DFT results

According to HSEsol, rhombohedral copper aluminum diselenide (11-20) (R3m, No. 160) (7.9 Å thick layer) (remark: doubtful: this k-mesh is coarse for a metal) has an electron affinity of 3.95 eV.

According to DFT-HSE06, the (100) surface of K2CdGeSe4 (I-4) (3.8 Å film) has an electron affinity of 3.28 eV.

At the BEEF-vdW level, a Zn_Ga center (next to 1 In, 2 S and 1 Se) in a sheet of Ga3In3SSe5 (1 out of 9) shows an electron affinity of 5.71 eV.

According to optB88-vdW, a neutral Sn vacancy (next to 5 S and 1 Se) in a sheet of Sn2PtS5Se (27-atom cell) has an electron affinity of 5.77 eV.

At the DFT-r2SCAN level, a (010) slab of HCdOF (thickness t ≈ 11 Å (ordered-cell indices), Br substitution at the outermost F sites) shows an electron affinity of 5.02 eV.

At the DFT-PBEsol level, rhombohedral ZnCs4As2 (11-20) (R-3m, No. 166) (9.2 Å thick layer) shows an electron affinity of 2.10 eV.

At the DFT (LDA) level, monoclinic potassium hexafluoroarsenate (0 0 1) (C2/m, No. 12) (4.2 Å thick layer) shows an electron affinity of 3.72 eV.

At the DFT-r2SCAN level, the (001) surface of RhTaO4 (P2/c) (10.2 Å film) shows an electron affinity of 5.48 eV.

According to sX-LDA, monoclinic HgCsFCl2 (0 1 0) (P2_1/m, No. 11) (9.0 Å thick layer) (remark: doubtful: the cells may differ in a second way, such as a distortion that only some of them made, so their differences needn't come from the stated change) has an electron affinity of 3.40 eV.

At the HISS level, the (100) surface of K5H4F (Immm) (3.9 Å film) shows an electron affinity of 0.70 eV.

At the WC level, the (010) surface of MgCdS2 (Pmmn) (15.9 Å film) shows an electron affinity of 3.99 eV.

At the DFT-r2SCAN level, the (1 1 0) face of cubic cesium hexafluoroplatinate(IV) (Fm-3m, No. 225) (9.5 Å thick layer) shows an electron affinity of 4.05 eV.

According to r²SCAN+D3(BJ), orthorhombic ZrLu2O5 (0 0 1) (Cmcm, No. 63) (5.4 Å thick layer) has an electron affinity of 1.33 eV.

According to DFT-HSE06, a (010) slab of ZnBeS2 (~12 Å slab cut parallel to {10-10} of the hexagonal parent structure, with Se occupying the outermost S sites) has an electron affinity of 2.50 eV.

According to WC, tetragonal Zn2OS (1 1 0) (I-42d, No. 122) (8.7 Å thick layer) has an electron affinity of 4.07 eV.

At the r²SCAN+D3(BJ) level, hexagonal cadmium oxide (0001) (P6_3/m, No. 176) (7.4 Å thick layer) shows an electron affinity of 4.59 eV.